DFT results

compound  case  method  remark  result
clean (100) surface of TiN  reaction [C8H17O3P]H* + MoO2Cl2 → [C8H17O3P]MoOCl2(OH)* at a full inhibitor layer of octylphosphonic acid (bound by OctPO3H2 → PC8H18O3* + ½ H2; 5.0 per nm²), 1.78 nm² supercell  rev-vdW-DF2//r2SCAN+rVV10  not checked against measurements  reaction energy (from the separated reactants to the adsorbed products) -1.09 eV
pristine W(110)  reaction Hf(NMe2)4 → C8H23HfN4* + H* (by C-H scission; Hf(NMe2)4 = tetrakis(dimethylamido)hafnium) at a full inhibitor layer of FC6H4NH2 (bound by FC6H4NH2 → C6H5NF* + ½ H2; 2.7 per nm²), surface cell area 1.48 nm², p = 10 Pa  transition-state theory on optB88-vdW//r2SCAN+rVV10  not checked against measurements; other bonds change too; with estimated vibrations  log10 of the rate constant of the reaction from the adsorbed state in s⁻¹ (250 °C) 13.0; log10 of the reaction probability per collision (250 °C) 0.0